Calculated properties

compound; case; functional; remark; E(−/2−) - E_VBM [eV]; E_CBM - E(−/2−) [eV]; E(2−/3−) - E_VBM [eV]; E_CBM - E(2−/3−) [eV]
α-N4Si3; As at an interstitial site; r2SCAN with HSE06 band edges; "a lower state may be missing; the host's gap may be too narrow"; 4.96; 1.17; 5.23; 0.90